Simulation summary

With PBEsol, we obtain for a (101)-oriented surface of tetragonal CuO (P4_2/mmc) (thickness t = 5.1 Å) a surface formation energy of 0.63 J/m^2.